Computed values

Compound	Symmetry	System	Method	Result
HfGeTi2O8	Pmm2	+0.75% shear strain between [010] and [001]	PBE+D3(BJ)	harmonic mean of the directional hole effective masses 2.344 m₀; E_strain 0.050 meV atom⁻¹; shear stress σs 0.145 GPa
SnSi4	R3m	-1.2% biaxial strain in the (0001) plane	GFN1-xTB (tight binding)	V/N 23 Å³ per atom